HSE06 gives cotunnite-type strontium chloride a calculated band gap of 6.73 eV. Measurements on SrCl2 (Fm-3m) find a band gap of 7.5 eV.